First-principles data

ReWS2Se2 (P-6m2)
functional: vdW-DF
density of states within about 0.2 eV of the Fermi level: 0.507 states/eV per atom
largest spin moment on one atom: 0.000 μB

Ti3ZrN4 (C2/m)
functional: r2SCAN
remark: doubtful: it includes the strain energy of another functional's geometry
formation energy: -1.90 eV/atom